We ran RPBE at r²SCAN's lattice on As on Si's site next to interstitial Cl in diamond cubic Si (Fd-3m) (charge 0, Cs symmetry, local vibrational mode: the only one, mainly a stretch of Si-Cl) and found that its harmonic wavenumber for a supercell of 64 lattice sites with single-k-point sampling is 531 cm^-1.
When the band of the antisymmetric Si-N stretch of NH bonded to two Si (mixed with the bend of SiH bonded to three N; bend of NH bonded to two Si; 9 modes per cell) on β-Si3N4(0001) with 6.0 Si-H and 6.0 NH per nm² (1.5 nm² cell) is calculated with r²SCAN+rVV10 (remark: such values missed their lab check in r2SCAN+rVV10), the intensity-weighted harmonic frequency ΣI_iω_i/ΣI_i is 931 cm^-1.
We ran RPBE at r²SCAN's lattice on the (H$_\text{i}$ + H$_\text{i}$) complex in o-HfO$_{2}$ (Pca2$_{1}$) (charge 0, C1 symmetry, local vibrational mode: the 3rd highest of 4, mainly a rattling of the whole H2 molecule) and found that its harmonic vibrational frequency is 965 cm^-1.
We ran r²SCAN+rVV10 on the band of the torsion of OH bonded to Si (one mode per cell) at the reacting site before the step O-HfCl3* + N2H4 → O-HfCl2(NHNH2)* + HCl (earlier: HfCl4 binds at O-H and loses Cl as HCl) on α-cristobalite SiO2(101) with 4.9 single silanols per nm² (1.6 nm² cell) (remark: such values missed their lab check in r2SCAN+rVV10) and found that its harmonic frequency is 509 cm^-1 and its harmonic vibrational frequency upon H-to-D isotopic substitution is 369 cm^-1.